Q: What does r2SCAN+rVV10 give for a vanadium-on-Ge substitution in α-germanium(II) selenide (remark: this charge state isn't settled)?
A: The QTAIM charge of the V atom with the defect in the -1 charge state is 1.15 e.